With r²SCAN, we obtain for CuMnN (space group P4/mmm, tetragonal) a volume per atom of 10.5 Å^3/atom.
With r²SCAN, we obtain for ZnAl3O5 (space group P21/m) (no spin) a density ρ of 3.82 g/cm3, a cohesive energy (E_coh) of 5.83 eV/atom and a DOS(EF) of 0.025 per eV per atom.
With r²SCAN, we obtain for ZrNb2Fe5 (space group R-3m, rhombohedral) a magnetic moment per atom of 1.30 μ_B/atom.
Calculations on Ni2Mo3N6 (space group P6_3/mcm, hexagonal) (double counting: fixed, bands: r2scan, kelvin: 600) with r2SCAN+DMFT at 600 K with a fixed double counting, paramagnetic yield a DMFT gap in the paramagnetic phase of 0.0 eV, a largest long-lived local moment of the paramagnet along a single axis from dynamical mean-field theory of 0.33 μB and a largest instantaneous local magnetic moment along one axis from DMFT of 1.67 μB.
With r2SCAN+U+rVV10, we obtain for the (100) surface of CdMnGeO4 (space group Imma) a specific surface energy of 1.19 J/m^2.
Calculations on La2NbAg (space group Fm-3m, cubic) (nonmagnetic calculation) with r²SCAN yield a formation enthalpy of 0.34 eV/atom.
Calculations on cobalt dioxide (space group Pa-3, cubic) with r2SCAN+U yield a bulk modulus B of 168 GPa.
With r2SCAN+U+rVV10, we obtain for Al2WMoO4Cl8 (space group C2/m, monoclinic) a volume per atom of 18.7 Å^3/atom.